Computed values

We ran rev-vdW-DF2 on a parallel bilayer of BN midway between Ab Bc and Ab Ca stacking (at +2% biaxial strain, sites lettered from the bottom, anions in capitals) (remark: not checked against measurements; sensitive to the choice of valence shells) and found that its energy relative to Ab Bc stacking is 4.56 meV per unit cell and its interlayer spacing between the facing atomic planes is 3.327 Å.